Simulation summary

formula & case & theory & remark & ionisation energy (from the bulk band edge, mean of both faces) [eV] \\
\hline
slab model of the orthorhombic Pca21 Hf$_{0.5}$Zr$_{0.5}$O$_2$ (010) surface (free-standing, 6 cation layers) & polar axis [001], Hf planes alternating with Zr planes, NH-for-O substitution at a coverage of 2 per 27 Å² on each surface & HSE06 on r2SCAN+rVV10 geometries & this method missed its lab check; sensitive to the arrangement of H; the k-mesh can miss a band edge & 6.89 \\
slab model of the orthorhombic Pca21 ZrO$_2$ (110) surface (free-standing, 8 cation layers) & bulk P along [001], 2 surface oxygen per face per 37 Å² cell replaced, each by 2 fluorine atoms & one-shot HSE06 on r2SCAN+rVV10 orbitals and geometries & this method missed its lab check; the k-mesh can miss a band edge & 10.24 \\
m-HfO$_2$ (011) slab in vacuum (P21/c, 8 cation layers) & ε$_∥$ = -1.5% (biaxial), no surface passivation & one-shot HSE06 on r2SCAN+rVV10 orbitals and geometries & this method missed its lab check; the k-mesh can miss a band edge & 7.99 \\